Simulation summary

formula  symmetry  system  method  result
tetragonal Mg5 S4 Se1  I4/mmm, tetragonal  -  HISS  calculated smallest direct gap 4.249 eV; hole mass (harmonic mean over directions) 0.488 m_e
Sr2HgO2Cl2  C2/m  +1% biaxial strain in the (001) plane, other dimensions held  HSE06  calculated smallest direct gap 5.295 eV
rhombohedral Al5 As1 N1 P3  R3m, rhombohedral  on the lattice of Ga5NP3As  MS0  calculated smallest direct gap 0.453 eV
hexagonal Br1 F2 K1  P63/mmc, hexagonal  -  M08-SO  calculated smallest direct gap 7.181 eV